Simulation summary

Meep, on r2SCAN predicts that Zr3TiTa16N24 (P312) has an extinction ratio of the wire grid at 248 nm of 62.5 dB and a wire-grid transmittance T at λ = 248 nm of 41 %.
r2SCAN predicts that sodium zinc orthosilicate (Na2ZnSiO4) (C2221) has a net spin moment of 0.0 μB/atom.